| compound | space group | case | functional | remark | result |
|---|---|---|---|---|---|
| cubic BN | - | Hg on the B site, site fraction 1/27 | r²SCAN+D3(BJ) | doubtful: it includes the strain energy of another functional's geometry | ΔE<sub>sub</sub> 15.29 eV |
| Y<sub>2</sub>ScIn<sub>3</sub>Se<sub>6</sub> | C2/m, No. 12 | Pb on the In site (site 2 of 2), site fraction 1/12 | r²SCAN+rVV10 | - | computed largest gap near E<sub>F</sub> 0.448 eV; computed energy gap between occupied and unoccupied states 0.000 eV |
| (1 0 0)-oriented Ca<sub>2</sub>CuF<sub>8</sub> surface | C2/m, No. 12 | slab thickness = 4.4 Å | r²SCAN | - | ionization potential (IP) 6.99 eV |
| L12 NbRu<sub>3</sub> | - | Zr on the Ru site, site fraction 1/24 | WC | - | density of states N(E) averaged over approximately E<sub>F</sub> ± 0.4 eV 1.100 states/eV per atom |
| (1 1 0)-oriented LaGa<sub>4</sub>Al surface | Cmcm, No. 63 | slab thickness = 12.9 Å | r²SCAN+SOC | doubtful | density of states N(E) averaged over approximately E<sub>F</sub> ± 0.2 eV 0.338 states/eV per atom |
| Mg<sub>2</sub>Zr<sub>2</sub>Ti | I4/mmm, No. 139 | neutral native Zr interstitial, 65-atom supercell, elemental reference states | r²SCAN | - | defect formation energy 3.05 eV |
| Ti<sub>3</sub>GeO<sub>8</sub> | P2, No. 3 | P on the O site (site 4 of 4), site fraction 1/32 | r²SCAN | - | a-axis lattice constant 4.502 Å; b 5.581 Å; length of lattice vector c 4.928 Å; ⟨d<sub>NN</sub>⟩ (dopant site, 3-fold coordination) 2.108 Å; relative change in mean atomic volume 3.638 % |
| (0 0 1)-oriented CaPd<sub>4</sub>P<sub>2</sub> surface | P4<sub>2</sub>/mnm, No. 136 | slab thickness = 5.5 Å | rev-vdW-DF2 | doubtful: it includes the strain energy of another functional's geometry | specific surface energy 1.41 J m⁻² |
| Mg<sub>2</sub>TiSn | P4/mmm, No. 123 | neutral Ti on the Mg site, supercell of 32 atoms | GGA-PBEsol | - | density of states N(E) averaged over approximately E<sub>F</sub> ± 0.4 eV 0.714 states/eV per atom |
| Ga<sub>3</sub>AlPAs<sub>3</sub> | Pmm2, No. 25 | - | DSH | - | computed largest gap near E<sub>F</sub> 2.029 eV; computed energy gap between occupied and unoccupied states 2.029 eV |
| Ba<sub>2</sub>Mg<sub>2</sub>Sb<sub>2</sub>O | P6<sub>3</sub>/mmc, No. 194 | neutral missing Mg atom, supercell of 42 atoms | r²SCAN | doubtful: the moment doesn't fit the electron count, so bands are partly filled on this k-mesh | total magnetic moment per cell 1.333 μ_B; largest local spin magnetic moment μ<sub>spin</sub> 0.147 μ_B |
| Ag<sub>2</sub>AlGaSSe<sub>3</sub> | P1, No. 1 | - | GGA-PBEsol | - | harmonic average of the effective mass of holes over crystal directions 0.302 m0; Voigt–Reuss–Hill shear modulus 17.74 GPa; VRH-averaged elastic modulus E 47.62 GPa; Γ-point frequency of the computational cell's topmost phonon branch 403.3 cm⁻¹; median of the energy distribution of optical transitions 4.683 eV; E<sub>mix</sub> (ref. Ag<sub>2</sub>Al<sub>2</sub>SSe<sub>3</sub> and Ag<sub>2</sub>Ga<sub>2</sub>SSe<sub>3</sub>, both C2) 1.374 meV atom⁻¹ |
| (10-10)-oriented ZrPo surface | P6<sub>3</sub>/mmc, No. 194 | slab thickness = 13.0 Å | BLYP | - | workfunction 3.17 eV |
| ZrNiCuAl | F-43m, No. 216 | - | vdW-DF-cx | - | computed VBM–CBM gap 0.00 eV |
| (1 0 0)-oriented InGa<sub>5</sub>N<sub>6</sub> surface | C2, No. 5 | slab thickness = 4.9 Å | r²SCAN | - | electron affinity 4.44 eV |
| Ni<sub>5</sub>Pt<sub>3</sub>Sn<sub>8</sub> | C2/m, No. 12 | - | BEEF-vdW | doubtful: it includes the strain energy of another functional's geometry | E<sub>mix</sub> (ref. PtSn and NiSn, both P63/mmc) -2.488 meV atom⁻¹ |
| (0 1 0)-oriented Pb<sub>5</sub>Se<sub>3</sub>Te<sub>2</sub> surface | Immm, No. 71 | slab thickness = 6.3 Å | r²SCAN | - | ionization potential (IP) 4.49 eV |
| MgTiN2 | R-3m | (11-20) surface, 7.5 Å film | GGA-PBEsol | - | electron affinity 3.66 eV |
| HfVGa | P4/nmm | (100) surface, 5.5 Å film | r²SCAN | - | workfunction 3.91 eV |
| InAl<sub>3</sub>As<sub>2</sub>Sb<sub>2</sub> | R3m, No. 160 | neutral missing Sb atom (site 2 of 2), supercell of 32 atoms | TASK | doubtful: a missing or small moment may come from starting with too little spin, or none | computed energy gap between occupied and unoccupied states 0.000 eV |
| TiPtS<sub>2</sub>Se<sub>2</sub> | Pm, No. 6 | neutral missing S atom (next to 1 Pt and 2 Ti), 24-atom supercell, elemental reference states | MS-PBEl | doubtful: it includes the strain energy of another functional's geometry | defect formation energy 1.22 eV |
| (1 0 0)-oriented PtPd<sub>3</sub>Ni<sub>4</sub> surface | I4/mmm, No. 139 | slab thickness = 3.8 Å | PBEsol+DMFT | - | largest paramagnetic-state d-shell local moment at long times 0.903 μ_B; max. instantaneous d moment 1.058 μ_B |
| WSSe | - | Sb substituting for W (next to 4 S and 2 Se) in a sheet, 25% Sb | HSE | doubtful: the k-mesh, or the interpolation on it, may be too coarse | workfunction 5.27 eV |
| ScNiAl2 | - | (001) film, about 13 Å thick, with Zn for the outermost Al | r²SCAN | doubtful: the average over energy may be far from the value at the Fermi level itself, and can even change the other way | density of states N(E) averaged over approximately E<sub>F</sub> ± 0.2 eV 0.560 states/eV per atom |
| Ga<sub>5</sub>Al<sub>2</sub>Sb<sub>7</sub> | P1, No. 1 | - | DFT-LDA | - | computed largest gap near E<sub>F</sub> 0.310 eV; computed energy gap between occupied and unoccupied states 0.310 eV |
| Pt<sub>2</sub>Au<sub>2</sub>Cu<sub>3</sub> | P-1, No. 2 | - | DFT-LDA | doubtful: it includes the strain energy of another functional's geometry | E<sub>f</sub> -0.03 eV atom⁻¹ |
| (10-11)-oriented V<sub>6</sub>Fe<sub>7</sub> surface | R-3m, No. 166 | slab thickness = 7.8 Å | GGA-PBEsol | doubtful | workfunction 4.29 eV |
| NaHgSe | C2/m, No. 12 | - | r²SCAN | - | harmonic average of the effective mass of holes over crystal directions 0.571 m0 |
| (0 1 0)-oriented laurionite-type SrHOI surface | - | slab thickness = 6.3 Å | r²SCAN+D3(BJ) | - | ionization potential (IP) 5.27 eV |
| SrMg<sub>5</sub>In<sub>6</sub> | - | (010) film, ~7 Å thick ({110} of the parent tetragonal lattice) | GGA-PBEsol | - | density of states N(E) averaged over approximately E<sub>F</sub> ± 0.2 eV 0.552 states/eV per atom |
| Cd<sub>2</sub>OS | Cm, No. 8 | - | HSE | - | a-axis lattice constant 12.85 Å; b 3.880 Å; length of lattice vector c 6.634 Å |
| RhPtPdSn | Pmmm, No. 47 | neutral Rh on the Sn site, supercell of 32 atoms | N12 | - | density of states N(E) averaged over approximately E<sub>F</sub> ± 0.4 eV 1.008 states/eV per atom |